amorphous In-Ga-Zn oxide (In:Ga:Zn = 3:1:2), O atom (of a hydroxyl; neighbours Ga at 1.92 Å (which has 5 O), Zn at 2.07 Å (4 O), In at 2.52 Å (5 O); H at 0.992 Å; 0.99 Å from the defect) at interstitial H (charge +1; as a hydroxyl; nearest metals Zn at 2.3 Å, Ga at 2.4 Å, Zn at 2.7 Å, In at 2.8 Å and Ga at 2.9 Å) by HSE06 ΔSCF on r2SCAN geometries (remark: a learned potential made the glass; without the cell's charged background, about 0.2 eV higher per unit of positive charge) -> O 1s core-level binding energy shift relative to the O average in the defect-free film 1.50 eV
amorphous In-Ga-Zn oxide (In:Ga:Zn = 2:1:1), O atom (bonded to 2 In and 1 Ga; to 3 In and 1 Ga without the defect; 3.40 Å from the defect) at an O vacancy holding two H (charge +2; as one H on metal and a hydroxyl; the missing O was bonded to 2 Ga and 1 Zn; nearest metals Ga at 1.8 Å, Ga at 1.9 Å, Zn at 2.1 Å, Ga at 2.5 Å and Ga at 3.7 Å) by r²SCAN (remark: such values missed their lab check; a learned potential made the glass) -> ¹⁷O QCC (C_Q) -4.15 MHz, asymmetry ηQ of the quadrupole coupling tensor 0.72
bare Co(0001), N atom (in N2; bonded to N) of reacted N2O (split into N2 (on Co) and O (on Co)), coverage 1.19 per nm² by r2SCAN+rVV10 (remark: other products may be lower) -> r(N-N) 1.11 Å, z − z(top heavy atom of the adsorbate-free surface) 3.1 Å
amorphous oxide with a metal composition of In:Ga:Zn = 5:1:3, O atom (bonded to 3 In and 1 Zn; 3.91 Å from the defect) at interstitial H (charge -1; as H on metal; nearest metals In at 1.8 Å, Ga at 2.0 Å, Ga at 2.6 Å, Zn at 2.8 Å and In at 3.4 Å) by HSE06 on r2SCAN geometries (remark: such values missed their lab check; a learned potential made the glass; usually not the lowest form at this charge) -> ¹⁷O QCC (C_Q) 2.85 MHz
Si-I, substitutional Au paired with F at an interstitial site, net spin moment: 1 μB for charge +1, 2 μB for charge 0 by HISS (remark: it has rearranged away from the named sites; the spin is unsure; from an extrapolated curve; such barriers missed their lab check, and real ones can be far lower) -> classical thermal barrier for electron capture from the 1D configuration-coordinate model, starting charge state +1 2.45 eV, hole capture barrier Eb (classical, CCD, initial charge state q = 0) 0.25 eV
In adsorbed on free-standing single-layer h-BN by r2SCAN+rVV10 (remark: the electrons may not be bound; the conduction band edge is a weakly bound state; such values missed their lab check) -> charge-state transition level (-/0) under the CBM 0.31 eV
4H-SiC in P63mc, Sn replacing C, 4H phase, defect on the C h site, charge state +1, 1 unpaired spin, without free-carrier scattering, orientationally averaged by PBEsol (partly with r2SCAN force constants) + T-matrix and Boltzmann transport (remark: the same calculation in r2SCAN missed its lab check on dopants that give free carriers; the defect's scattering is probably a little low; leaves out scattering by the defect's spin or reorientation; rough, as its electronic state depends on the k-points; sensitive to a small gap between the defect's levels) -> κL at 300 K with 1 × 10¹⁷ defects/cm³ 419 W/m·K, lattice thermal conductivity κL (300 K, 1e18 defects/cm³) 383 W/m·K, lattice thermal conductivity at 300 K for a defect concentration of 1 × 10¹⁹ cm⁻³ 271 W/m·K, lattice thermal conductivity κL (300 K, 1e20 defects/cm³) 116 W/m·K
bare Cu(111) vs. methylated a-SiO2 as a SiOCH model (2.8 nm⁻² Si-CH3, 1.4 nm⁻² OH), initial uptake of RuO4 after the inhibitor benzenethiol (100 Pa; a full layer wherever it stays), P_prec = 10 Pa by transition-state theory on optB88-vdW//r2SCAN+rVV10 (no better than guessing on published processes) (remark: r2SCAN+rVV10 missed its lab check on sticking probabilities; first steps on ideal surfaces, not a film's selectivity; one patch of a glass that a learned potential made; the slab may have a lower form; this approach missed its lab check on selectivity; uptake on SiOCH may be too low) -> log10 of the uptake selectivity for Cu(111) over SiOCH (ratio of rates) at 150 °C 7.5, log10 of the uptake selectivity for Cu(111) over SiOCH (ratio of rates) at 250 °C 6.1